Computed values

YTa3V2Fe12 (I-4m2, tetragonal), double counting: fixed, bands: r2scan, kelvin: 600 by r²SCAN+DMFT at 600 K with a fixed double counting -> share of the density of states projected onto magnetic ions at the poorer gap edge in dynamical mean-field theory (0 if there is no gap or a wide band sets it) 0.00 %
GeSb2Se5 (P2_1/c, monoclinic) by HSE06+D3 -> atomic volume 26.8 Å^3/atom
ScIrSbTe5 (P2_1/m, monoclinic) by r²SCAN+rVV10 -> D_calc 7.22 g cm⁻³, energy relative to competing phases 50 meV/atom, cohesive energy 3.97 eV/atom, density of states at the Fermi level 0.25 per eV per atom
manganese monoxide (Pca2_1, orthorhombic) by hybrid DFT (HSE06) -> computed bandgap energy 1.87 eV [observed: MnO (manganosite, Fm-3m): band gap = 3.6 eV]
TaVRu2 (I4/mmm, tetragonal) by DFT-PBEsol -> shear modulus of elasticity 68 GPa, Young's modulus 188 GPa
AgGeF3 (R3m) by DFT (r2SCAN) -> net magnetic moment μ 0.00 μB per atom
Fe3Ni2 (C2/m, monoclinic), (1 1 2) facet by DFT-PBEsol -> γ_surf 2.45 J/m²
HfNbNi2 (R3m, rhombohedral) by DFT (r2SCAN) (remark: the magnetic order is undecided) -> net magnetic moment μ 0.02 μB per atom
cobalt diselenide (Pbca, orthorhombic) by DFT (r2SCAN) -> incompressibility 96 GPa
zinc tin phosphide (P-4m2, tetragonal) by r²SCAN+rVV10 -> E_f -0.26 eV/atom [observed: ZnSnP2 (I-42d): formation enthalpy = -86.6 kJ/mol]
Zr8MnRu3O2 (R-3m), double counting: fixed, bands: pbesol, kelvin: 600 by PBEsol+DMFT at 600 K with a fixed double counting, paramagnetic -> energy gap from paramagnetic DMFT 0.0 eV, correlation-induced mass enhancement calculated with DMFT 1.28, DMFT electronic specific heat coefficient per formula unit 27.0 mJ/(mol K²), long-lived local magnetic moment (DMFT) 1.31 Bohr magnetons, instantaneous local moment from dynamical mean-field theory 2.53 Bohr magnetons
MnNi4Be2Ga (P4/mmm) by DFT (r2SCAN) -> largest local moment 3.59 Bohr magnetons, μ_0M_s 0.00 T, absolute spin polarisation at the Fermi level 0.00 %, lowest energy among non-FM spin configurations, referenced to FM -234 meV per magnetic atom
BaV3O8 (P2_1/m, monoclinic) by hybrid DFT (HSE06) -> net magnetic moment μ 0.00 μB per atom
Hf5FePd14 (P4/m) by DFT (r2SCAN) -> computed bandgap energy 0.00 eV
Si2Sb3 (Cmce) by r²SCAN+rVV10 -> D_calc 5.01 g cm⁻³, energy relative to competing phases 53 meV/atom, cohesive energy 3.55 eV/atom, density of states at the Fermi level 0.03 per eV per atom
CsBH4 (F-43m) by hybrid DFT (HSE06) -> computed bandgap energy 6.91 eV
NiHf2GeTe5 (R3m, rhombohedral) by r²SCAN+rVV10 -> atomic volume 28.3 Å^3/atom
Cd3Cr8GeS16 (P-4m2, tetragonal), (2 1 1) facet by DFT (r2SCAN) (remark: may be polar) -> γ_surf 0.78 J/m²
rubidium orthosilicate (I-4, tetragonal) by DFT (r2SCAN) -> D_calc 3.84 g cm⁻³, cohesive energy 4.19 eV/atom
PaNiAg4 (Cmcm, orthorhombic) by DFT (r2SCAN) (remark: the magnetic order is undecided) -> net magnetic moment μ 0.05 μB per atom
Cu2SiO3 (Cmc2_1, orthorhombic) by DFT (r2SCAN) -> atomic volume 11.9 Å^3/atom
ordered Sn0.75Ge0.25Te (Pm, monoclinic) by r²SCAN+rVV10 -> D_calc 6.34 g cm⁻³, energy relative to competing phases 18 meV/atom, cohesive energy 3.27 eV/atom
ferric sulfide (R-3c, rhombohedral) by r²SCAN+rVV10 -> E_f -0.48 eV/atom
ZnInHfN3 (Cmc2_1, orthorhombic) by DFT (r2SCAN) -> E_f -0.73 eV/atom